crystal & system & functional & remark & uncorrected ΔE$_{red}$ (stoichiometric → reduced interface, vs. O$_{2}$ at 0 K) [eV per O removed] \\
\hline
a shorted capacitor of polar (Pca21) Hf0.5Zr0.5O2 (111) between Ir(111) electrodes & 6 cation planes thick, ordered alloy, fcc Ir strained to fit the film, abrupt single-domain model, polarization counted from cubic fluorite, with 1 O removed for each outermost cation at its top interface, polarized away from the top interface & RPBE on r2SCAN+rVV10 geometries & not checked against measurements; includes any change in the interface's reconstruction & 2.73 \\
a shorted capacitor of polar (Pca21) Hf0.5Zr0.5O2 (001) between O-ended IrO2(100) electrodes & 8 cation planes thick, ordered alloy, rutile IrO2 strained to fit the film, abrupt single-domain model, polarization counted from cubic fluorite, with 1 O removed for each outermost cation at its top interface, polarized toward the top interface & PBEsol on r2SCAN+rVV10 geometries & not checked against measurements; some inner layers became tetragonal or distorted; an electrode reconstructed; the reference film became distorted at an interface; includes any change in the interface's reconstruction & 3.46 \\